We ran HSE06 on the (110) facet of CoFe₂MnNi₂ (space group P4mm) (6.9 Å thick film) (remark: doubtful) and found that its mean density of states in a window of roughly ±0.2 eV centred on E_F is 0.308 states/eV per atom.
When the (100) surface of USiS (space group P4/nmm) (3.7 Å film) is calculated with LDA, the net magnetic moment μ is 0.8 Bohr magnetons per atom.
We ran PBEsol on the neutral Ni vacancy (V(Ni)) in CaNiSi₃ (space group I4mm) (25-atom supercell, referenced to the pure elements) and found that its formation energy E_f is 2.6 eV.
We ran PBEsol on the (100) facet of CaGe₂Rh₂ (space group I4/mmm) (8.2 Å thick film) and found that its γ_surf is 1.6 J/m2.
When the (110) surface of Au4Ag7Sb (space group C2/m) (11.2 Å film) is calculated with r²SCAN, the γ_surf is 0.9 J/m2.
We ran HSE06 on Pt substituting for Rh in RhPd7 (space group Fm-3m) (1 in 4) and found that its mean density of states in a window of roughly ±0.4 eV centred on E_F is 1.203 states/eV per atom.
When Zn substituting for Ga (Zn(Ga)) (site 1 of 2) in B₃Ga₂N₅ (space group Cm) (on 1 of 6 sublattice sites) is calculated with r²SCAN (remark: doubtful: the moment doesn't fit the electron count, so bands are partly filled on this k-mesh), the total magnetic moment per cell is 0.541 Bohr magnetons and the highest spin moment of any atom is 0.132 Bohr magnetons.
We ran LDA on the (110) surface of USb (space group Pm-3m) (10.4 Å film) and found that its mean density of states in a window of roughly ±0.2 eV centred on E_F is 3.342 states/eV per atom, its spin polarization near E_F is 79.49 % and its highest spin moment of any atom is 2.394 Bohr magnetons.
When neutral Zr on the Pd site (Zr(Pd)) in PdS₄Zr₂ (space group I4₁/amd) (28-atom supercell, referenced to the pure elements) is calculated with MS0 (remark: doubtful: it includes the strain energy of another functional's geometry), the formation energy E_f is -0.8 eV.
When In₅ScTi₄ (space group P4/mmm) is calculated with r²SCAN, the cell volume per atom is 20 Å^3/atom.
When the (110) facet of Fe₂NbV (space group P4/mmm) (7.9 Å thick film) is calculated with PBEsol (remark: doubtful), the E_vac − E_F is 4.6 eV.
When the (112̄0) facet of N₂ScTa (space group P6₃/mmc) (6.1 Å thick film) is calculated with r²SCAN, the γ_surf is 2.9 J/m2.
When Bi substituting for Ge (Bi(Ge)) (5-fold site) in BaGe₃Pt (space group I4mm) (on 1 of 15 sublattice sites) is calculated with r²SCAN, the substitutional energy is 0.4 eV.
When the (110) surface of MgTaIrZn (space group F-43m) (4.4 Å film) is calculated with HISS, the calculated energy band gap is 0.0 eV.
We ran r²SCAN on the (010) facet of CoGaZr₂ (space group P2₁/m) (5.6 Å thick film) and found that its γ_surf is 1.9 J/m2.
When the (010) surface of LaCu2F6 (space group C2/m) (4.1 Å film) is calculated with r²SCAN, the E_vac − E_F is 5.0 eV.
When Au₆RhZr₂ (space group C2/m) is calculated with PBEsol, the bulk modulus B is 173 GPa.
When the (110) facet of monoclinic gadolinium niobate (4.8 Å thick film) is calculated with PBEsol, the highest spin moment of any atom is 6.814 Bohr magnetons.
We ran r²SCAN on ordered CaIrGa₀.₅Al₀.₅ (space group C2/c) and found that its smallest interatomic separation is 2.487 Å.
When Te substituting for Br (site 1 of 2) in Cs4HBr3 (space group Cmmm) (8.33% Te) is calculated with HSE06, the calculated widest band gap in the vicinity of the Fermi level is 2.922 eV, the calculated energy separation between the highest filled and lowest empty states is 1.042 eV, the total magnetic moment per cell is 1 Bohr magnetons and the highest spin moment of any atom is 0.823 Bohr magnetons.
When the (110) facet of ordered Hf₀.₂Ti₀.₈C (space group I4/mmm) (6.6 Å thick film) is calculated with optB88-vdW, the mean density of states in a window of roughly ±0.2 eV centred on E_F is 0.199 states/eV per atom.
We ran PBEsol on the (110) surface of Zr4TiN5 (space group I4/m) (15.1 Å film) and found that its mean density of states in a window of roughly ±0.2 eV centred on E_F is 0.397 states/eV per atom.
We ran PBEsol on HfTiCu (space group P4/mmm) and found that its bulk modulus B is 132 GPa.
When the (101̄0) facet of F₆Na₂Th (space group P321) (20.7 Å thick film) is calculated with HSE06, the calculated energy band gap is 8.6 eV.